At the HSE06 level, a (100)-oriented Ba2CuB2O6 surface (space group C2/m, no. 12) (top layer Ba, then O, from the bulk band edges) shows a VBM depth below vacuum of 4.49 eV.